crystal; case; theory; remark; infrared intensity (per cell, field normal to the surface) [km/mol]
bare Ir(111); band of the Si-H stretch of SiH bonded to Cl and two Ir (one mode per cell) at the reacting site before the step SiH2Cl* → SiH2* + Cl* (earlier: SiH2Cl2 dissociates at its bond to Cl), 1.0 nm² cell; DFT (PBEsol); "not checked against measurements; one H had left the Si atom beforehand, which the equation doesn't show"; 15